Computed values

formula	symmetry	system	method	remark	result
Br6SeTl2	I4/m, no. 87	-	AM05	-	calculated widest band gap in the vicinity of the Fermi level 1.707 eV; calculated occupied-unoccupied gap 1.707 eV
MgSc3Zn	-	(010) film, about 10 Å thick ({001} on the underlying tetragonal axes), with Lu for the outermost Sc	PBEsol	-	average nearest-neighbor distance ⟨d_NN⟩ 2.961 Å; separation of the outermost nuclei along the surface normal 7.390 Å; separation between a replacement atom and the closest atom in the rest of the thin film 3.037 Å
SrAg2InGa	Imm2	-	HSE06	-	calculated electronic band gap 0.00 eV
Cr3Si-type NiV3	-	titanium incorporated on the nickel sublattice (Ti_Ni), 1 out of 8	r2SCAN	-	energy of substitution 1.00 eV
Br2CsTl	R-3m, no. 166	neutral native thallium interstitial (Tl_i), periodic cell with 28 atoms	HSE06	-	calculated widest band gap in the vicinity of the Fermi level 2.524 eV; calculated occupied-unoccupied gap 1.021 eV; net μ_spin per cell 1 Bohr magnetons; highest spin magnetic moment among all atomic sites 0.126 Bohr magnetons
F12In4MoNa2W	I4/mmm, no. 139	-	PBEsol	doubtful: two programs disagree under PBEsol	total magnetic moment per atom 0.08 Bohr magnetons per atom
Ge2Hf3PZr3	P-62m, no. 189	-	LDA	doubtful: it includes the strain energy of another functional's geometry	enthalpy of formation -0.93 eV atom⁻¹
BeCdHgS3 (11-20)	P3m1, no. 156	3.9 Å slab	HSE06	-	average nearest-neighbor distance ⟨d_NN⟩ 2.243 Å; vertical distance between the film's topmost and bottommost nuclei 2.637 Å; min. internuclear distance 2.009 Å
Cu2LaY (110)	Fm-3m, no. 225	5.0 Å slab	HSE06	-	calculated electronic band gap 0.00 eV
CTiV	I-4m2, no. 119	neutral carbon vacancy defect (Va_C) (next to 4 Ti and 2 V), 30-atom supercell, elemental reference states	LDA	doubtful: it includes the strain energy of another functional's geometry	formation energy 2.75 eV
Al3P2Sb (100)	Imm2, no. 44	12.1 Å slab	r2SCAN+D4	-	VBM depth below vacuum 5.64 eV
Ti3Co2Au3	P-62m	(10-10) surface, 5.9 Å film	HSEsol	-	calculated electronic band gap 0.00 eV